Simulation summary

We ran r2SCAN on orthorhombic Mn₄Nb₈O₇ (space group Cmmm) and found that its largest local moment is 3.39 Bohr magnetons, its saturation magnetization is 0.00 T, its unsigned degree of spin polarisation at EF is 0.00 % and its energetic preference for ferromagnetism over the lowest-lying alternative ordering is -172 meV per magnetic atom.
We ran HSE06 on Pb3Os2O8 (space group P2/m) and found that its largest local moment is 1.26 Bohr magnetons and its saturation magnetization is 0.00 T.
When hexagonal Ta₅C₃ (space group P6₃/mmc) is calculated with r2SCAN, the ΔEf is -0.53 eV per atom.
When tetragonal chromium monotelluride (space group P4/nmm) is calculated with r2SCAN, the magnetization μ_0M (r2SCAN) is 0.00 T.
We ran r2SCAN on trigonal CuInO (space group P3̄) and found that its magnetic moment per atom is 0.00 μB per atom.
We ran r2SCAN on trigonal AgZn₅C₃ (space group P3m1) and found that its magnetic moment per atom is 0.00 μB per atom.
When orthorhombic LaTiAs₂ (space group Cmcm) is calculated with r2SCAN+rVV10, the crystallographic density Dx is 6.00 g/cc, the energy relative to the most stable decomposition products is 330 meV atom⁻¹, the cohesive energy is 4.95 eV per atom and the Fermi-level density of states is 0.10 per eV per atom.
We ran r2SCAN+U on tetragonal spinel Cu₂GeO₄ and found that its ΔEf is -1.23 eV per atom.
When orthorhombic AgSbTe (space group Pnma) is calculated with r2SCAN+rVV10, the crystallographic density Dx is 6.07 g/cc, the energy relative to the most stable decomposition products is 64 meV atom⁻¹, the cohesive energy is 2.84 eV per atom and the Fermi-level density of states is 0.08 per eV per atom.
We ran r2SCAN+rVV10 on Pb5SnO8 (space group P2/m) and found that its K0 is 57 GPa.
When triclinic Bi₂VO₄ (space group P1) is calculated with r2SCAN+U+rVV10, the V/N is 16.3 Å³ per atom.
When monoclinic Nd₂CuRhO₆ (space group P2₁/c) is calculated with r2SCAN (remark: 4f moments left out), the magnetic moment per atom is 0.20 μB per atom.
When Ca2RuO5 (space group P21/c) is calculated with r2SCAN, the V/N is 12.1 Å³ per atom.
We ran HSE06 on tetragonal Sr₂CrMn₂P₂O₂ (space group I4/mmm) and found that its theoretical band gap is 1.26 eV.
When tetragonal MnGaSi (space group P4mm) is calculated with r2SCAN, the theoretical band gap is 0.00 eV.
When triclinic AgSc₂O₂(PO₄) (space group P1̄) is calculated with r2SCAN+rVV10, the ΔEf is -2.83 eV per atom.
We ran r2SCAN on tetragonal Pd₂CoGe (space group I4/mmm) and found that its magnetic moment per atom is 0.00 μB per atom.
We ran r2SCAN on the monoclinic SnGe(001) surface (space group P2₁/m) and found that its specific surface energy is 0.83 J/m².
When rhombohedral Ni₂CoMoO₆ (space group R3) is calculated with r2SCAN+U, the largest local moment is 2.55 Bohr magnetons, the saturation magnetization is 0.34 T and the energetic preference for ferromagnetism over the lowest-lying alternative ordering is -8 meV per magnetic atom.
When monoclinic lithium iron(III) pyrophosphate (space group C2) is calculated with r2SCAN+U, the modulus of rigidity is 31 GPa and the Young modulus is 79 GPa.
When Ti2NbMo (space group Imm2) is calculated with r2SCAN, the V/N is 16.7 Å³ per atom.
When rhombohedral Sr₂Zr₇O₁₆ (space group R3̄) is calculated with HSE06, the theoretical band gap is 5.73 eV.
We ran r2SCAN on LaYb2N3 (space group P63/mmc) and found that its largest local moment is 0.83 Bohr magnetons, its saturation magnetization is 0.00 T, its unsigned degree of spin polarisation at EF is 0.00 % and its energetic preference for ferromagnetism over the lowest-lying alternative ordering is -8 meV per magnetic atom.
We ran r2SCAN+rVV10 on monoclinic Ag₅AlS₄ (space group Pc) and found that its ΔEf is -0.39 eV per atom.
When LiLuZnWO6 (space group P21) is calculated with r2SCANh, the ΔEf is -2.58 eV per atom.
We ran r2SCAN on orthorhombic SrLa (space group Pbcm) (remark: the magnetic order is undecided) and found that its largest local moment is 0.11 Bohr magnetons, its saturation magnetization is 0.01 T and its unsigned degree of spin polarisation at EF is 7 %.
When the (100) surface of InSn3Sb (space group Imma) is calculated with r2SCAN+rVV10, the WF is 4.33 eV.
When orthorhombic Cu₂OF₂ (space group Fddd) is calculated with a test of r2SCAN+rVV10's magnetic order (no splitting calculated) (remark: not an altermagnet), the average altermagnetic spin splitting (HSE06) is 0.000 eV.
We ran the RPA on a reaction (on r2SCAN's orbitals) on B27-titanium monoboride and found that its RPA energy release (−ΔE) for the H₂ uptake reaction is 1.18 eV per molecule.
We ran r2SCAN+rVV10 on tetragonal MgNiFeSnSe₄ (space group P4mm) and found that its ΔEf is -0.34 eV per atom.
We ran PBEsol+DMFT at 600 K with a fixed double counting, paramagnetic on cubic TiMnRu₂ (space group Fm3̄m) (double counting: fixed, bands: pbesol, kelvin: 600) and found that its DMFT bandgap Eg in the PM phase is 0.0 eV, its DMFT persistent local moment is 3.36 Bohr magnetons and its instantaneous local moment (DFT+DMFT) is 3.59 Bohr magnetons.
We ran r2SCAN+rVV10 on the (01-18) surface of Sb2TeSe2 (space group R3m) and found that its specific surface energy is 0.33 J/m².